Task: estimate the r2SCAN result for a phosphorus–silicon defect pair (P$_{\mathrm{C}}$–Si$_{\mathrm{C}}$) in 4H-silicon carbide (P6$_3$mc) (4H polytype, charge +1, Cs symmetry, local vibrational mode: the highest of 3, in a phonon gap).
Answer: kinetic energy distribution (KED) fraction for the Si atom in the defect 0.47, modal kinetic energy fraction (one Si at 2.14 Å from the defect Si) 0.14, max. E$_{kin}$(atom)/E$_{kin}$(mode) among the 3 Si atoms at 2.15 Å from the defect Si 0.10, fraction of the mode's kinetic energy on one Si atom 2.15 Å from the defect Si (2nd largest among 3 such atoms) 0.09, 3rd largest fractional contribution to the kinetic energy of the mode among the 3 silicon atoms 2.15 Å from the defect's silicon atom 0.05 and vibration angle of the defect's Si atom with respect to the c-axis 46 deg

Q: What does r2SCAN give for a boron–nitrogen defect pair (B$_{\mathrm{Ga}}$–N$_{\mathrm{i}}$) in GaN (gallium(III) nitride) (charge 0, Cs symmetry, local vibrational mode: the 3rd highest of 10)?
A: The fraction of the mode's kinetic energy on one N atom 1.66 Å from the defect B atom is 0.28, the kinetic energy distribution (KED) fraction for the B atom in the defect is 0.24, the kinetic energy distribution (KED) fraction for the N atom in the defect is 0.16, the fraction of the mode's kinetic energy on one N atom 1.36 Å from the defect N atom is 0.08, the fraction of the mode's kinetic energy on an N atom 1.64 Å from the defect's B (larger fraction of 2 such atoms) is 0.07 and the fraction of the mode's kinetic energy on an N atom 1.64 Å from the defect's B (smaller fraction of 2 such atoms) is 0.07.